| crystal | symmetry | system | method | result |
|---|---|---|---|---|
| SnIr2TaZrSb | P-4m2 | - | r2SCAN | formation energy -0.85 eV/atom |
| CsRbGaAlSe4 | C2 | Be on Al's site | r2SCAN, against HSE06's band edges | defect's donor level, below the conduction-band bottom 2.60 eV; defect's acceptor level, above the valence-band top 0.83 eV; defect's deepest level, from the nearer band edge 0.83 eV |
| Co10GaB3 | Fm-3m | - | r2SCAN | largest atomic moment 1.74 μB; magnetisation 1.06 T; size of the spin polarisation at Fermi level 68 %; lead of parallel spins over the best other order 62 meV per magnetic atom |
| SbAs2I9 | P1 | point defect Ge_As | the study of a defect (r2SCAN+rVV10, against HSE06's band edges, with one trapped carrier's self-interaction removed) | defect's formation energy in mid-gap, under the growth that favours it -0.12 eV |
| Nb2HfC2 | R-3m | - | LDA | bulk modulus 245 GPa |
| Cs2LiAlAs2 | Ibam | - | HSE06+D3 | theoretical band gap 2.09 eV |
| Na3Sb2Te2O12F | Cm | - | r2SCAN | volume 13.2 Å³/atom |
| Zr4NaN6 | Cmcm | - | r2SCAN | formation energy -1.45 eV/atom |